Ca47FeSn16O16 (Cm)
functional: DFT-r2SCAN
heat of formation: -1.76 eV/atom